crystal, symmetry, case, method, result, lab value
Ru2NbTi, P4/mmm, uniaxial strain ε = -0.75% along [110], GGA-PBEsol, mean transverse strain 0.263 %, -
zincblende GaN, -, -, GGA-PBE, bulk modulus 183 GPa, "GaN (hexagonal, P63mc): bulk modulus 188 GPa"
PbCaSn2O6, P4/mmm, on the lattice of PbCaTi2O6, DFT-LDA, theoretical band gap 3.24 eV, -
AgLiCl2, R-3m, -, PET-OMat-S (machine-learned potential), bulk modulus 34 GPa, -